monoclinic Nb₃Mo₂WB₆ (C2)
functional: LAK
density of states within about 0.4 eV of the Fermi level: 0.342 states/eV per atom

CuPb2As3 (Cc)
functional: BEEF-vdW
density of states within about 0.4 eV of the Fermi level: 0.259 states/eV per atom